Formula; Symmetry; System; Theory; Remark; Result; experiment
Mn4Ir3PtSn4; #215; two-up, two-down spin sequence; PBEsol; -; net spin moment 0.00 Bohr magnetons per atom; -
Co2Pt7; #69; -; EAM (force field); -; V/N 14.1 Å³/atom; -
Sc4Se3Te3; #166; -; HSE06+D3(BJ); doubtful: it includes the strain energy of another functional's geometry; heat of formation -1.65 eV atom⁻¹; -
C22H8NiO6S12; P21/c; at 1.5 GPa; rVV10; -; theoretical minimum direct band gap 0.557 eV; -
Cs2NiBr5; P4/mmm; -; LDA+U; -; net spin moment 0.00 Bohr magnetons per atom; -
Sc4Bi3Se; #65; -; r2SCAN; -; heat of formation -1.07 eV atom⁻¹; -
Cs2NaNbOF5; I4mm; -0.5% uniaxial strain along [110]; PBEsol; -; "density of states within about 0.2 eV of the Fermi energy 0.538 states/eV per atom; strain energy Es 0.253 meV per atom; uniaxial stress (+ tensile, − compressive) -0.255 GPa"; -
BaPt2As; I-42d; -; r2SCAN; -; V/N 27.6 Å³/atom; -
CaCoNiGe2; #119; -; LDA; doubtful; V/N 15.4 Å³/atom; -
Ni2Ge; #189; (0001)-plane biaxial strain: +2%; r2SCAN; -; "cell parameter a 6.610 Å; unit-cell parameter c 2.804 Å; crystal density 8.922 g cm⁻³; ⟨dNN⟩ 2.392 Å; shortest Ge nearest-neighbour distance 2.352 Å; d_max from Ge to its first coordination shell 2.513 Å"; -
Ga4S4SeTe; C2/m; at 3 GPa; PBEsol; -; "d_max from Se to its first coordination shell 2.986 Å; ΔV/V0 -4.271 %"; -
Al4BAs5; #119; constrained to the Al4BP5 lattice; r2SCAN; -; hole effective mass (harmonic mean over directions) 0.292 m_e; -
SiN; Pnnm; at 8 GPa; MACE-MPA-0 (machine-learned potential); doubtful: it relaxed to a cell whose proportions differ from the given one's by over 8%; V/N 11.3 Å³/atom; -
CdBr2; -; two-dimensional crystal, in-plane uniaxial ε = -1%, ⊥ shortest lattice translation; LDA; -; E_vac − E_CBM 4.09 eV; -
Pt2NiCuAl6; #156; -; optPBE-vdW; -; heat of formation -0.71 eV atom⁻¹; -
CuScSeTe; R3m; -; PET-OMat-S (machine-learned potential); -; "single-crystal elastic constant C44 3.91 GPa; VRH Poisson's ratio 0.419; polycrystalline longitudinal elastic wave velocity vl 3.575 km s⁻¹; isotropic aggregate VS 1.333 km s⁻¹; θD from the mean sound velocity 149.3 K"; -
GeO2; #12; -; r2SCAN; -; heat of formation -1.70 eV atom⁻¹; GeO2 (phase not stated): formation enthalpy -538 kJ/mol (298 K)
ScZnAlSn; Pmmm; -; HSE06; without LO-TO splitting; highest-frequency Γ mode without LO–TO splitting 288 cm⁻¹; -
Nb2MnFeIr2Al2; P-4m2; +1.5% biaxial strain in the (001) plane, other dimensions held; HISS; doubtful: the cells may be in different spin or electronic states, so their differences needn't come from the stated change; net spin moment 0.37 Bohr magnetons per atom; -
Mg6Si2NF; #225; -; HSE06; doubtful: it includes the strain energy of another functional's geometry; heat of formation -0.67 eV atom⁻¹; -
Au2AlGaS4; #23; -; r2SCAN0; -; theoretical minimum direct band gap 2.847 eV; -
LiLa2FeO6; #148; biaxially strained by -3% in the (11-20) plane, cell otherwise fixed; HSE06; not the ground state; "hole effective mass (harmonic mean over directions) 1.280 m_e; largest on-site spin moment 2.631 Bohr magnetons; strain energy Es 22.01 meV per atom; avg. in-plane stress (+ = tension) -11.44 GPa"; -
V3GaN; #63; -; PBEsol+DMFT; -; theoretical band gap Eg 0.00 eV; -
TaAg2Al5; #139; -; EAM (force field); without LO-TO splitting; highest-frequency Γ mode without LO–TO splitting 275 cm⁻¹; -